DFT results

## BaSr<sub>2</sub>F<sub>7</sub> in C2/m, monoclinic
r²SCAN results
μ_0M_s: 0.066 T

## Y<sub>6</sub>ScTe<sub>8</sub> in Fm-3m, cubic
r2SCAN+rVV10 results
G-modulus: 32.6 GPa
E-modulus: 82.6 GPa
negative ratio of transverse to axial strain: 0.27
volumetric mass density: 5.85 g/cm^3
modulus of hydrostatic compression: 59.4 GPa
Ranganathan–Ostoja-Starzewski anisotropy index: 2.2

## YNiBi<sub>2</sub> in P4/nmm, tetragonal
r²SCAN results
4d-projected local density of states at the Fermi level per eV per yttrium atom: 0.52
3d-projected local density of states at the Fermi level per eV per nickel atom: 0.71
6s-projected local density of states at the Fermi level per eV per bismuth atom: 0.024
6p-projected local density of states at the Fermi level per eV per bismuth atom: 0.40

## CsNaWS4 in P21/m
r2SCAN+rVV10 results
cesium 5p occupation number per atom: 6.0
DOS-weighted average of E − E<sub>VBM</sub> over occupied Cs 5p states: -7.37 eV
tungsten 5d occupation number per atom: 4.6
sulfur 3p occupation number per atom: 4.6
DOS-weighted average of E − E<sub>VBM</sub> over occupied S 3p states: -1.83 eV

## BiCu2Br6 in P-1
r2SCAN+U+rVV10 results
average spin moment per Cu atom including induced moments: 0.50 Bohr magnetons

## Ti<sub>6</sub>MnCo<sub>5</sub> in Immm, orthorhombic
r²SCAN results
heat of formation: -0.37 eV atom⁻¹

## Sr<sub>2</sub>Ni<sub>4</sub>ZnGe<sub>3</sub> in P-4m2, tetragonal
r²SCAN results
4d-projected local density of states at the Fermi level per eV per strontium atom: 0.48
3d-projected local density of states at the Fermi level per eV per nickel atom: 0.72
3d-projected local density of states at the Fermi level per eV per zinc atom: 0.013
4s-projected local density of states at the Fermi level per eV per germanium atom: 0.041
4p-projected local density of states at the Fermi level per eV per germanium atom: 0.64

## Ca<sub>2</sub>Cu<sub>2</sub>In in C2/c, monoclinic
r²SCAN results
heat of formation: -0.29 eV atom⁻¹